{"formula": "GaInMg2Ba", "sg": "I4mm", "case": "C_i (q = 0), 25-atom cell", "xc": "hybrid DFT (HSE06)", "density of states N(E) averaged over approximately EF ± 0.4 eV [states/eV per atom]": 0.413}
{"formula": "CoGa5", "sg": "I4/mcm", "xc": "r2SCAN+rVV10+SOC", "density of states N(E) averaged over approximately EF ± 0.4 eV [states/eV per atom]": 0.325}
{"formula": "Y3InO", "sg": "P63/mmc", "case": "Se substituting for O, 1 in 6", "xc": "r2SCAN+D3(BJ)-ATM", "density of states N(E) averaged over approximately EF ± 0.4 eV [states/eV per atom]": 0.805}
{"formula": "distrontium copper trioxide", "sg": "Immm", "case": "P_O (next to 2 Cu), 1 in 15", "xc": "hybrid DFT (HSE06)", "remark": "doubtful: the cells may be in different spin or electronic states, so their differences needn't come from the stated change", "density of states N(E) averaged over approximately EF ± 0.4 eV [states/eV per atom]": 0.039}